Computed values

Crystal	System	Theory	Remark	Result
bare (0001) face of Ru	one impact of a neutral 75 eV Ar atom, incident along the normal, aimed at a point 0.1 Å from the middle of the widest gap between the top atoms, trajectory axis 1.46 Å from a surface-top Ru and 1.58 Å from another surface-top Ru, slab temperature 0 K	r2SCAN+rVV10 on r2SCAN geometries	not checked against measurements; a longer run might end differently; not converged with the k-mesh; one trajectory, not a mean	residual energy change ΔE (relaxed slab and departed species at rest minus unperturbed slab and free projectile) 3.71 eV
(100)-oriented silicon with 10.2 × 10¹⁴ chlorine atoms/cm² added to its bare p(2×2) asymmetric-dimer surface	one impact of a neutral 15 eV Ar atom, incident along the normal, aimed at a point 0.1 Å from the middle of the widest gap between the top atoms, trajectory axis 0.29 Å from Cl sitting 1.1 Å below the top and 0.60 Å from Si sitting 3.0 Å below the top, slab temperature 0 K	r2SCAN+rVV10 on r2SCAN geometries	not checked against measurements; one trajectory, not a mean	residual energy change ΔE (relaxed slab and departed species at rest minus unperturbed slab and free projectile) 2.60 eV
initially bare TiN(100), after adding 8.4 Cl per nm²	one impact of a neutral 25 eV Ar atom, normal incidence, impact parameter 1.36 Å to Cl (2.2 Å above the top) and 1.01 Å to N (0.3 Å below the top), slab at 0 K	PBEsol on r2SCAN geometries	not checked against measurements; one trajectory, not a mean	residual energy change ΔE (relaxed slab and departed species at rest minus unperturbed slab and free projectile) 0.77 eV
clean monoclinic HfO2(-111) surface	one impact of a neutral 25 eV Ne atom, 0 K slab, normal-incidence trajectory whose line lies 0.80 Å from O 1.2 Å under the top and 1.59 Å from Hf 1.2 Å under the top	RPBE on r2SCAN geometries	not checked against measurements; one trajectory, not a mean	ΔE_final of the relaxed Ne-holding slab and everything that left it, at rest, relative to the untouched slab plus free Ne 2.88 eV